compound & symmetry & system & method & remark & result \\
\hline
La4PdAg3 & P4/mmm & - & HSE12s & - & electronic DOS in a window of about ±0.2 eV centered on the Fermi energy 0.856 states/eV per atom \\
TeBiI & P3m1, #156 & - & AFQMC & - & atomisation energy per atom 2.522 eV atom⁻¹ \\
CoPt$_2$Cu & C2/m, #12 & - & rVV10 & - & electronic DOS in a window of about ±0.4 eV centered on the Fermi energy 0.912 states/eV per atom; spin polarization P close to the Fermi level -53.14 %; largest local spin magnetic moment μ$_{spin}$ 1.850 Bohr magnetons \\
WMo3N4 & Cmm2 & - & DFT (r2SCAN) & - & calculated E$_g$ 0.0 eV \\
normal spinel magnesium aluminum oxide & - & +0.8% uniaxial strain along [110] & DFT (r2SCAN) & - & calculated E$_g$ 6.2 eV \\
Mn$_3$Fe$_2$ & P4/mmm, #123 & - & PET-OMat-S (machine-learned potential) & without LO-TO splitting & highest optical phonon frequency at Γ 274 cm-1 \\
ScRh$_2$NiB & P4/mmm, #123 & - & MACE-MPA-0 (machine-learned potential) & - & average volume per atom 13 Å³ per atom \\
GaScIn$_2$N$_4$ & Cm, #8 & +2% biaxial strain in the (100) plane & MACE-MPA-0 (machine-learned potential) & - & E$_{strained}$ − E$_{unstrained}$ 10.23 meV/atom; avg. in-plane stress (+ = tension) 6.646 GPa \\
Sc$_2$CH$_2$ & P-3m1, #164 & -0.5% biaxial strain in the (0001) plane & hybrid DFT (HSE06) & - & average volume per atom 11 Å³ per atom \\
TaAsO & P2$_1$/c, #14 & - & DFT (PBEsol) & without LO-TO splitting & highest optical phonon frequency at Γ 633 cm-1 \\
Hf$_3$WN$_4$ & Cmmm, #65 & - & hybrid DFT (HSE06) & - & enthalpy of formation -1.3 eV atom⁻¹ \\
Y$_2$LiSn & P4/mmm, #123 & - & hybrid DFT (HSE06) & - & lowest optical phonon frequency at Γ (imaginary shown as negative) 88.95 cm-1 \\
WSeTe & Pm, #6 & - & HSE06+D3(BJ) & - & calculated E$_g$ 1.2 eV \\
Rb3InH6 & Fm-3m & - & DFT (r2SCAN) & - & conduction-band effective mass 0.35 mₑ \\
Ba$_3$Hf$_2$PbO$_9$ & P-3m1, #164 & - & DFT (r2SCAN) & doubtful & conduction-band effective mass 0.65 mₑ \\
Mg$_3$Cd$_2$ZnSe$_6$ & P3m1, #156 & - & PET-OMat-S+D3(BJ) (machine-learned potential) & - & VRH shear modulus G 15.33 GPa; E$_{VRH}$ 41.76 GPa; elastic tensor component C$_{11}$ 71.12 GPa; elastic tensor component C$_{12}$ 42.33 GPa; elastic tensor component C$_{13}$ 36.30 GPa; elastic tensor component C$_{33}$ 82.26 GPa \\
trigonal AgC2N3 & P3121 & +4.5% shear strain between [0001] and [11-20] & DFT (r2SCAN) & - & orientationally averaged electronic relative permittivity ε$_r$,∞ 3.619; n$_{avg}$ (long-wavelength limit, mean over directions) 1.902 \\
MoAuZn & P4mm, #99 & - & HISS+SOC & - & electronic DOS in a window of about ±0.2 eV centered on the Fermi energy 0.484 states/eV per atom \\
HgCd$_3$S$_2$Se$_2$ & R3m, #160 & - & DFT (PBEsol) & - & elastic tensor component C$_{44}$ 13.74 GPa; Poisson's ratio ν$_H$ in the Hill approximation 0.370; speed of sound (longitudinal, polycrystalline) 3.602 km s⁻¹; shear sound speed (polycrystalline) 1.635 km s⁻¹; elastic Debye temperature θ$_D$ 183.9 K \\
AgAuI2 & C2/m & - & DFT (r2SCAN) & - & hole effective mass (harmonic mean over directions) 0.664 mₑ \\
Ca$_6$ZrSe$_8$ & Fm-3m, #225 & - & DFT-LDA & - & calculated E$_g$ 1.6 eV \\
HgZn3TeS3 & Cm & - & PET-OMAD-S (machine-learned potential) & - & shear sound speed (polycrystalline) 2.092 km s⁻¹; elastic Debye temperature θ$_D$ 246.5 K \\
Zr$_2$TiGa & P4/mmm, #123 & - & DFT (PBEsol) & - & elastic Debye temperature θ$_D$ 370.6 K \\
ScInO$_3$ & R-3, #148 & - & PET-MAD-S 1.6 (machine-learned potential) & - & elastic tensor component C$_{44}$ 80.34 GPa; Poisson's ratio ν$_H$ in the Hill approximation 0.314; speed of sound (longitudinal, polycrystalline) 7.125 km s⁻¹; shear sound speed (polycrystalline) 3.713 km s⁻¹; elastic Debye temperature θ$_D$ 537.4 K \\
AlVW & P3m1, #156 & - & hybrid DFT (HSE06) & - & electronic DOS in a window of about ±0.2 eV centered on the Fermi energy 0.193 states/eV per atom; mean Fermi speed 5.946 10⁵ m/s \\
lithium tetraselenophosphate & P-43m, #215 & - & PET-OMAD-S (machine-learned potential) & without LO-TO splitting & highest optical phonon frequency at Γ 454 cm-1 \\
TaVPd$_2$Si$_4$ & P4/mmm, #123 & - & PET-MAD-S 1.6 (machine-learned potential) & - & VRH shear modulus G 50.80 GPa; E$_{VRH}$ 138.5 GPa; elastic tensor component C$_{11}$ 205.7 GPa; elastic tensor component C$_{12}$ 155.2 GPa; elastic tensor component C$_{13}$ 146.8 GPa; elastic tensor component C$_{33}$ 206.5 GPa \\
CaAuAs & P-6m2 & - & mBEEF & - & enthalpy of formation -1.0 eV atom⁻¹ \\
Y$_2$TeH$_4$ & R-3m, #166 & on the lattice of La2TeH4 & DFT (r2SCAN) & without LO-TO splitting & highest optical phonon frequency at Γ 922 cm-1 \\
CoPd$_5$ & P-62m, #189 & - & DFT (r2SCAN) & - & electronic DOS in a window of about ±0.2 eV centered on the Fermi energy 1.063 states/eV per atom; spin polarization P close to the Fermi level -70.78 %; largest local spin magnetic moment μ$_{spin}$ 2.422 Bohr magnetons \\
Nb$_3$Pd & Cmmm, #65 & - & DFT (PBEsol) & - & ρ(300 K) 18 μΩ-cm \\
Cs$_2$LiTlCl$_6$ & Fm-3m, #225 & - & DFT (r2SCAN) & - & calculated E$_g$ 2.0 eV \\